{"formula": "BeAl₂SiAs₄", "sg": "I4̄, no. 82", "xc": "DD-RSH-CAM with spin-orbit coupling", "calculated excess of the least direct gap over the band gap by DD-RSH-CAM [eV]": 0.00}
{"formula": "GeIrSe", "sg": "P21/c", "xc": "DD-RSH-CAM with spin-orbit coupling", "calculated excess of the least direct gap over the band gap by DD-RSH-CAM [eV]": 0.16}
{"formula": "BaSr3Sc2Ga2O10", "sg": "P1", "xc": "DD-RSH-CAM with spin-orbit coupling", "calculated excess of the least direct gap over the band gap by DD-RSH-CAM [eV]": 0.00}
{"formula": "gallium aluminum antimonide (GaAlSb₂)", "sg": "I4̄2d, no. 122", "xc": "DD-RSH-CAM with spin-orbit coupling", "calculated excess of the least direct gap over the band gap by DD-RSH-CAM [eV]": 0.16}
{"formula": "thulium actinium scandium oxide (TmAcSc₂O₆)", "sg": "Pmc2₁, no. 26", "xc": "DD-RSH-CAM", "remark": "4f levels left out", "calculated excess of the least direct gap over the band gap by DD-RSH-CAM [eV]": 0.07}
{"formula": "HgAsP", "sg": "R3m", "xc": "DD-RSH-CAM with spin-orbit coupling", "calculated excess of the least direct gap over the band gap by DD-RSH-CAM [eV]": 0.65}
{"formula": "calcite-type GaBO3", "sg": "R-3c", "xc": "DD-RSH-CAM with spin-orbit coupling", "calculated excess of the least direct gap over the band gap by DD-RSH-CAM [eV]": 0.00}
{"formula": "YNb3O6", "sg": "R32", "xc": "DD-RSH-CAM with spin-orbit coupling", "calculated excess of the least direct gap over the band gap by DD-RSH-CAM [eV]": 0.24}
{"formula": "Ge₃SiS₈", "sg": "Cc, no. 9", "xc": "DD-RSH-CAM with spin-orbit coupling", "calculated excess of the least direct gap over the band gap by DD-RSH-CAM [eV]": 0.01}
{"formula": "mercury zinc beryllium selenide (HgZn₂BeSe₄)", "sg": "I4̄, no. 82", "xc": "DD-RSH-CAM with spin-orbit coupling", "calculated excess of the least direct gap over the band gap by DD-RSH-CAM [eV]": 0.00}
{"formula": "BaGeSi", "sg": "Pmn2₁, no. 31", "xc": "DD-RSH-CAM with spin-orbit coupling", "calculated excess of the least direct gap over the band gap by DD-RSH-CAM [eV]": 0.12}
{"formula": "GeSiAs₂", "sg": "Pm, no. 6", "xc": "DD-RSH-CAM with spin-orbit coupling", "calculated excess of the least direct gap over the band gap by DD-RSH-CAM [eV]": 0.00}
{"formula": "zirconium pyrovanadate", "sg": "R3̄, no. 148", "xc": "DD-RSH-CAM with spin-orbit coupling", "calculated excess of the least direct gap over the band gap by DD-RSH-CAM [eV]": 0.00}
{"formula": "MgAlRhO4", "sg": "Imma", "xc": "DD-RSH-CAM with spin-orbit coupling", "calculated excess of the least direct gap over the band gap by DD-RSH-CAM [eV]": 0.00}
{"formula": "yttrium sulfofluoride", "sg": "P6̄m2, no. 187", "xc": "DD-RSH-CAM with spin-orbit coupling", "calculated excess of the least direct gap over the band gap by DD-RSH-CAM [eV]": 0.00}
{"formula": "LiScO2", "sg": "I41/amd", "xc": "DD-RSH-CAM", "calculated excess of the least direct gap over the band gap by DD-RSH-CAM [eV]": 0.05}